{"compound": "S_O defect near the amorphous HfO₂/1L WS₂ interface", "system": "1.3 Å into the amorphous HfO2 from interface 1, at a site bonded to 3 Hf, Fermi level at the VBM of monolayer WS2, against orthorhombic S8 and O2 molecules", "method": "r2SCAN+rVV10", "remark": "one site in one model; not checked against measurements", "formation energy (charge +1) [eV]": 2.76, "formation energy (charge 0) [eV]": 2.79}